Simulation summary

Formula & Space group & Functional & Result \\
\hline
SbSe & P-3m1 & r²SCAN+rVV10 & elastic modulus c11 90.4 GPa; elastic modulus c12 26.6 GPa; elastic modulus c13 22.7 GPa; elastic modulus c33 30.5 GPa; elastic modulus c44 21.2 GPa; elastic modulus c14 11.6 GPa \\
orthorhombic thallium tetrathiophosphate & Pnma & r²SCAN+rVV10 & elastic modulus c11 35.4 GPa; elastic modulus c12 17.5 GPa; elastic modulus c13 16.6 GPa; elastic modulus c22 32.4 GPa; elastic modulus c23 17.6 GPa; elastic modulus c33 39.5 GPa \\
monoclinic AsP₃ & Pm & r²SCAN+rVV10 & elastic modulus c44 6.3 GPa; elastic modulus c55 11.0 GPa; elastic modulus c66 48.9 GPa; elastic modulus c15 0.9 GPa; elastic modulus c25 3.9 GPa; elastic modulus c35 -1.9 GPa \\
monoclinic Ca₂LaPt₂ & P2₁/m & r²SCAN & elastic modulus c46 -3.8 GPa \\